DFT results

amorphous oxide with a metal composition of In:Ga:Zn = 1:2:1, O atom (bonded to 2 In, 1 Ga and 1 Zn; 2.75 Å from the defect) at an O vacancy holding one H (charge +1; as H on metal; the missing O was bonded to 1 In and 2 Zn; nearest metals Zn at 1.9 Å, In at 1.9 Å, Zn at 1.9 Å, Ga at 3.5 Å and Ga at 3.7 Å) by DFT (r2SCAN) (remark: not checked against measurements; a learned potential made the glass; includes a lasting rearrangement of the glass; without the cell's charged background, about 0.2 eV higher per unit of positive charge; with the core hole its sign may differ) -> initial-state O 1s binding-energy shift (relative to its element's mean in the defect-free film) 0.13 eV, initial-state O 1s binding-energy shift (relative to the same atom without the defect) 0.11 eV
pristine TiN(100), surface Ti atom (bonded to 5 N, and to Si of the adsorbate; level with the adsorbate-free surface's top heavy atom) beside the adsorbed product of the step SiH3(NiPr2) → SiH3* + NiPr2*, at a coverage of 0.86/nm² by RPBE ΔSCF on r2SCAN+rVV10 geometries (remark: its lab check passed, but had no case like this; the product may have lower forms) -> core-level Ti 2p3/2 binding-energy shift (relative to the substrate's own line) 0.10 eV
gallium nitride (P63mc), PKA on the N sublattice, wurtzite lattice, 4 Ga nearest neighbours, simulation cell of 192 atoms at 0 K, initial velocity at roughly 3° to [000-1] and 3° to the direction towards a bonded neighbour, along a line passing 0.1 Å from the Ga atom 1.9 Å in front, a single 74 eV recoil event by r2SCAN molecular dynamics -> number of vacant Ga sites left 0.00, number of vacant N sites left 1, number of atoms left out of place (interstitial, shifted or on another element's site) 2, number of atoms that took a like atom's site 0.00, final distance of the struck atom from its site 5.8 Å
amorphous InGaZnO4 cooled from the melt at 3 K/ps, O atom (neighbours Ga at 1.85 Å (which has 5 O), Zn at 2.15 Å (4 O), In at 2.23 Å (6 O), In at 2.25 Å (5 O); 2.44 Å from the defect) at an O vacancy (charge +2; the missing O was bonded to 2 In and 1 Ga; nearest metals Ga at 2.3 Å, In at 2.5 Å, Zn at 2.6 Å, In at 2.9 Å and Zn at 3.2 Å) by r2SCAN ΔSCF (remark: not checked against measurements; a learned potential made the glass; includes a lasting rearrangement of the glass; without the cell's charged background, about 0.2 eV higher per unit of positive charge) -> core-level O 1s binding-energy shift (relative to its element's mean in the defect-free film) 0.35 eV